Calculated properties

crystal	method	result
Ag(111)/MgSiN₂(100) stack	r²SCAN+rVV10 with HSE06 band edges	n-type Schottky barrier height 3.47 eV
Pm-3m LiTl(110) on R-3m B(01-12)	r²SCAN+rVV10	d_min (film–substrate) 2.32 Å; interface dipole (ID) -1.13 eV
Bi(0001)/SrHfO₃(001) stack	r²SCAN+rVV10 with HSE06 band edges	n-type Schottky barrier height 2.45 eV
F-43m AgI(100) on P3121 Te(10-10)	r²SCAN+rVV10 with HSE06 band edges	valence band discontinuity ΔEv (positive if higher in AgI) -0.29 eV; conduction band discontinuity ΔEc (positive if higher in AgI) 1.57 eV